First-principles data

Crystal  Space group  Case  Method  Result
Cu7Sn6Bi2  P-3m1  (0001) surface, slab: large  r²SCAN  adsorption energy of H by r2SCAN 0.55 eV
monoclinic NaScSnO₄  P2₁/c  -  r²SCAN  magnetic moment 0.0 μB/atom